the reaction MoO2Cl2(g) + 3 HCOOH(g) → Mo(s) + 3 CO2(g) + 2 HCl(g) + 2 H2O(g) | r²SCAN+rVV10//rev-vdW-DF2 (remark: this method missed its lab check, putting depositions too far uphill) | reaction energy (electronic): 0.53 eV | free energy change of the reaction at 200 °C, 1 bar of each gas: -1.39 eV | free energy change of the reaction at 300 °C, 1 bar of each gas: -1.75 eV | free energy change of the reaction at 400 °C, 1 bar of each gas: -2.11 eV
N at the Σ75 (3 -4 0)/(2 -11 10) 52.2° asymmetric GB in CsCl-type RuAl, lowest-energy decoration found, 3.0 solute atoms per nm² | r2SCAN (remark: the solute changed the boundary's structure; a lower structure may exist) | minimum N-Ru distance: 1.93 Å | average net Bader charge per N solute atom: -1.48 e | mean Voronoi cell volume of solute N: 9.4 Å³
gas-phase reaction WF6(NMe3) → WF6 + NMe3 | r²SCAN-D4//PBE0-D3(BJ) (remark: this method missed its lab check) | bond dissociation enthalpy at 298 K: 45.7 kJ mol⁻¹
the reaction CH3CH(C)NCHCNC* → CH3CH(C)NCHC* + CN* on Ni(111) | harmonic transition-state theory on RPBE//rev-vdW-DF2 | log10 k_fwd (s⁻¹) at 200 °C: 7.6 | log10 k_fwd (s⁻¹) at 300 °C: 8.6 | log10 k_fwd (s⁻¹) at 400 °C: 9.3 | log10(k_rev/s⁻¹) at 300 °C, per site at unit coverages: 3.2
*Ta(NH)Cl + *H → *Ta(NH) + *HCl step over N-terminated ε-phase TaN(10-11) | r²SCAN+rVV10//rev-vdW-DF2 (remark: the same calculation in rev-vdW-DF2 missed its lab check; freeing the products takes more than this barrier; probably too high; only an estimate, as no saddle converged; a reactant or product has no intact minimum) | E_act vs. separately adsorbed reactants: 3.21 eV
a-InGaZnO4 cooled at a rate of 270 × 10¹² K/s, O atom (bonded to 3 In; 3.28 Å from the defect) at an O vacancy holding one H (charge +1; as H on metal; the missing O was bonded to 2 In and 1 Ga; nearest metals Ga at 1.9 Å, In at 2.1 Å, In at 2.5 Å, Ga at 3.5 Å and In at 3.5 Å) | r2SCAN (remark: such values missed their lab check; a learned potential made the glass) | electric quadrupole coupling constant C_Q of the O-17 nucleus: 4.13 MHz | η_Q: 0.57
gas-phase reaction Si(nPr)(NMe2)3 → Si(NMe2)3 + nPr | a collision-limit estimate on ωB97M-V//PBE0-D3(BJ) (remark: not checked against measurements) | upper-limit estimate of log10(k_∞ / s⁻¹) at T = 200 °C: -20.9 | upper-limit estimate of log10(k_∞ / s⁻¹) at T = 300 °C: -13.6 | upper-limit estimate of log10(k_∞ / s⁻¹) at T = 400 °C: -8.4
the gas-phase reaction RuI3 + SiH4 → RuHI2 + SiH3I | ωB97M-V//PBE0-D3(BJ) (remark: not checked against measurements) | ΔH(298 K) of reaction: -11.6 kJ mol⁻¹ | ΔG_rxn at 298 K and 1 bar: -17 kJ mol⁻¹ | ΔG_rxn at 500 K and 1 bar: -21 kJ mol⁻¹ | ΔG_rxn at 700 K and 1 bar: -27 kJ mol⁻¹
the gas-phase ion-pair formation e⁻ + Sn(dmamp) → Sn⁻ + dmamp⁺ (rearranged) + e⁻, dmamp: 1-dimethylamino-2-methyl-2-propoxo | PBE0-D3(BJ)//ωB97X-D3(BJ) (remark: not checked against measurements) | 0 K thermochemical threshold energy: 7.18 eV
TiHCl⁺ → TiH⁺ + Cl (gas phase) | ωB97M-V//ωB97X-D3(BJ) (remark: not checked against measurements) | reaction energy for dissociation at 0 K: 3.59 eV
180° ferroelectric domain wall lying in the (10-10) plane of wurtzite CuI, IDB* model of the zigzag inversion domain boundary, ε_11 = ε_22 = +3% (3 = polar axis) | PBEsol (remark: not checked against measurements) | domain wall energy density: 37.7 mJ/m² | areal energy barrier for rigid domain-wall motion by one step: 119.2 mJ/m² | change in polarization across the domain wall: 50.2 μC/cm²
bare Ru(0001), reaction HfCp(NMe2)3 → C11H22HfN3* + H* (by C-H scission; HfCp(NMe2)3 = (cyclopentadienyl)tris(dimethylamido)hafnium) at a full inhibitor layer of diethyl sulfide (bound by Et2S → C2H5S* + C2H5*; 2.5 per nm²), 1.57 nm² cell | r²SCAN+rVV10 (remark: an unconfirmed saddle; the inhibitors move aside, over an unknown barrier) | r‡(C–H) for the reacting atoms: 1.64 Å | r‡(H–Ru) for the reacting atoms: 1.73 Å | r‡(C–Ru) for the reacting atoms: 2.43 Å
Cu native-oxide surrogate, Cu2O(100) with 5.6 bridging OH per square nanometer, reaction O-H* + Hf(NMe2)4 → O-Hf(NMe2)3* + HNMe2 (Hf(NMe2)4 = tetrakis(dimethylamido)hafnium) at a full inhibitor layer of ethanol (bound by EtOH + OH* → C2H5O* + H2O; 5.6 per nm²), less one molecule per cell,, in-plane cell area 1.43 nm², pressure of the gas 10 Pa | transition-state theory on optB88-vdW//r²SCAN+rVV10 (remark: not checked against measurements; with estimated vibrations) | Arrhenius activation energy of the surface reaction starting from the adsorbed state at 250 °C: 1.12 eV | log10 k_fwd (k_fwd in s⁻¹, adsorbed reactant) at 250 °C: -2.0 | log10 of the reverse rate constant in s⁻¹ at 250 °C: 8.4 | log10 of the reaction probability per impingement at T = 250 °C: -13.9
aqueous cleavage of the Si-O bond of SiF-O at a corner of the cage Si4O6, whose other corners bear H (a cluster model of SiO2) by HF2⁻, associative pathway, 3 additional explicit waters, etchant concentration 1 mol/L | ωB97M-V/C-PCM//B3LYP-D4 (remark: this method missed its lab check) | relative Gibbs energy of the pre-reactive complex (25 °C, separated reactants as zero): 35.7 kJ mol⁻¹ | ΔG‡(TS1) vs. separated reactants (Si–F formation, 25 °C): 38.6 kJ mol⁻¹ | G(first intermediate, adduct) − G(separated reactants) at 25 °C: -4.0 kJ mol⁻¹ | ΔG(separated reactants → TS2) for Si–F bond formation with transfer of H at 25 °C: 2.7 kJ mol⁻¹ | Gibbs energy ΔG of the 2nd intermediate (addition complex) relative to the infinitely separated reactants at 25 °C: -17.5 kJ mol⁻¹ | ΔG_PC relative to isolated reactants (T = 25 °C): -83.9 kJ mol⁻¹
the reaction CH3C(CH2)NCCH* → CH3C(CH)NCCH* + H* on Co/Si-terminated CoSi(100) | harmonic transition-state theory on rev-vdW-DF2 (remark: this method missed its lab check on barriers) | log10 k_fwd (s⁻¹) at 200 °C: 6.9 | log10 k_fwd (s⁻¹) at 300 °C: 8.0 | log10 k_fwd (s⁻¹) at 400 °C: 8.8 | log10(k_rev/s⁻¹) at 300 °C, per site at unit coverages: 8.2
c-elemental silicon, Cu on a lattice site (CuSi), charge 0, spin 1/2, about Cs symmetry, nucleus: Cu with 4 Si at 2.28 to 2.37 Å, part of the defect, 2.37 Å from the atom with the most spin | PBEsol on HSE06 geometries (remark: transition-metal guests' couplings missed their lab check; not the lowest state that a search found; not HSE06's ground state; a mean over unlike nuclei or directions; may be spin-contaminated; sensitive to the k-mesh; much of the isotropic part may be the PAW potential's error; rough, as it's sensitive to the k-mesh; the orbital term is left out, and may be large) | isotropic hyperfine coupling constant a_iso for ⁶³Cu: -21.1 MHz